DFT results

Compound  Case  Theory  Remark  Segregation energy relative to a substitutional site in bulk TaN (negative = favorable segregation) [eV]
Si substituting for Ta at the (11-21) twin boundary in WC-type TaN  substituting on the most compressed Ta site, one solute atom per 0.66 nm²  DFT-r2SCAN  not checked against measurements  -0.04